Calculated properties

PBEsol gives Bi-substituted m-phase Hf0.5Zr0.5O2 (P21/c) with a Bi cation fraction of 12.5% and a compensating O-vacancy fraction of 3.12% (fully relaxed, single Hf14Zr14Bi4O62 SQS) (remark: not checked against measurements) a shortest edge of the pseudocubic cell of 5.192 Å, a middle edge of the pseudocubic cell of 5.206 Å and a longest edge of the pseudocubic cell of 5.393 Å.

PBEsol predicts that germanium-doped ZrO2, antipolar orthorhombic phase (Pbca), dopant concentration 6.25% of cation sites (epitaxially strained to the (111) plane of the polar phase at +1% biaxial strain, in its own lowest-energy orientation, single Zr30Ge2O64 SQS) (remark: not checked against measurements) has a shortest edge of the pseudocubic cell of 5.043 Å, a middle edge of the pseudocubic cell of 5.091 Å and a longest edge of the pseudocubic cell of 5.255 Å.

LDA predicts that polar orthorhombic (Pca21) HfO2 with Al on 6.25% of the cation sites and compensating vacancies on 1.56% of the O sites (epitaxially strained to the (001) plane of the polar phase at 0% biaxial strain, in its own lowest-energy orientation, single Hf30Al2O63 SQS) (remark: not checked against measurements) has a shortest edge of the pseudocubic cell of 4.959 Å, a middle edge of the pseudocubic cell of 4.987 Å and a longest edge of the pseudocubic cell of 5.167 Å.

r²SCAN+rVV10 gives Hf0.75Zr0.25O2 in the monoclinic P21/c phase (fully relaxed, single Hf24Zr8O64 SQS) a shortest edge of the pseudocubic cell of 5.099 Å, a middle edge of the pseudocubic cell of 5.196 Å and a longest edge of the pseudocubic cell of 5.268 Å.